Computed values

crystal; case; theory; remark; net Bader charge of the hafnium atom in the ground state [e]; final-state Bader charge of Hf, including the core-hole charge [e]
clean m-HfO2(-111); "surface Hf atom (bonded to 5 O, and to 2 F of the adsorbate; 0.4 Å below the adsorbate-free surface's top heavy atom) beside reacted XeF2 (split into Xe (on Hf) and 2 × F (on Hf)), adsorption density 0.76 nm⁻²"; r2SCAN on r2SCAN+rVV10 geometries; other products may be lower; 2.68; 2.84